Simulation summary

formula; symmetry; case; functional; result
Al1 Ba2 La1 Te5(100) surface; No. 36; Al1 Ba2 La1 Te5 termination above Al1 Ba2 La1 Te5; r2SCAN+rVV10; "energy of occupied surface states above the valence band maximum 0.15 eV; scalar surface stress ½ Tr f (positive if tensile) 0.2 N/m"
B9 Cs1 H14(100) surface; No. 2; H (out of CsH) termination above a half layer of H, a half layer of H, Cs (out of CsH) and B; r2SCAN; "energy of occupied surface states above the valence band maximum 0.27 eV; scalar surface stress ½ Tr f (positive if tensile) 0.1 N/m"
As2 Ni2 O8 Sr1(01-15) surface; No. 148; O termination above 2 O; r2SCAN+U; "energy of occupied surface states above the valence band maximum 0.37 eV; unoccupied surface-state depth (Ec − Ess) 0.90 eV; scalar surface stress ½ Tr f (positive if tensile) -0.1 N/m"
F6 Ir1 Ni1(0001) surface; No. 163; a half layer of Ni termination above 3 F; r2SCAN; "energy of occupied surface states above the valence band maximum 0.18 eV; scalar surface stress ½ Tr f (positive if tensile) -2.0 N/m"